Computed values

Q: What does HSE06 give for iridium on the aluminum site in sapphire (Al2O3) (charge +1, spin 1/2, about C3 symmetry, nucleus: Ir with 6 O at 1.97 to 1.99 Å, part of the defect and with the most spin) (remark: transition-metal guests' couplings missed their lab check; much of the isotropic part may be the PAW potential's error; the PAW potential made test molecules' isotropic parts too large; the orbital term is left out, and may be large; the isotropic part lacks core polarization; in a test radical the isotropic part was over 25% off the all-electron value)?
A: The isotropic ¹⁹³Ir hyperfine coupling a is -75.8 MHz.